MoSSe (P63mc)
functional: GFN1-xTB (tight binding)
remark: doubtful: it relaxed to a cell whose proportions differ from the given one's by over 8%
energy relative to the P-6m2 ordering: 5.601 meV/atom

Al1 C1 Mn1 V1 (#164), 0% unlike-species pairs, P3m1 ordering
functional: PBEsol
remark: doubtful: it includes the strain energy of another functional's geometry
energy relative to the P-6m2 ordering: -14.91 meV/atom